Within r²SCAN+rVV10, host In-O bond close to the interface of an amorphous HfO2 film on amorphous InGaZn4O7 (0.7 Å into the amorphous InGaZn4O7 from interface 2, total charge 0, reaction: among the atoms of In-O + HF, a step that breaks Ga-F, Zn-O, Zn-O, Zn-O, O-Hf, Hf-O, Hf-O and O-H and forms Zn-F, Zn-O, Zn-O, O-Hf, O-Hf, Hf-O, Hf-O and O-H) (remark: one path at one site in one model; an end point may not be fully relaxed; may include a change elsewhere in the stack; not checked against measurements) is found to have an E_FS − E_IS of 0.18 eV.
a regular O atom near the interface of amorphous HfO2 on amorphous In3GaZn2O8 (3.4 Å into the amorphous HfO2 from interface 1, total charge +1, reaction: among the atoms of O-H, a step that breaks O-H and forms Zn-O and O-H) was studied in r2SCAN meta-GGA (remark: one path at one site in one model; may include a change elsewhere in the stack; not checked against measurements), where its E_FS − E_IS equals -0.03 eV.
Within RPBE, a gallium dangling bond back-bonded to three nitrogen atoms near the interface of SiO2 on polar Al0.25Ga0.75N faces (0.6 Å into the Al0.25Ga0.75N from interface 1, the metal face, (0001), of Al0.25Ga0.75N against SiO2, total charge 0, reaction: among the atoms of Ga• + HF, a step that breaks O-H and forms O-H) (remark: one path at one site in one model; the reactants have a lower arrangement; not checked against measurements) is found to have an E_FS − E_IS of 0.55 eV.
A Si dangling bond (backed by three Si, a centre of the Pb family) near the interface of interface between Si2N2O and Si(001) (0.8 Å into the Si from interface 1, total charge 0, reaction: Si-H → bare Si + H in a nearby bond) was studied in RPBE (remark: one path at one site in one model; the same calculation in HSE06 missed its lab check), where its E_FS − E_IS equals 1.69 eV.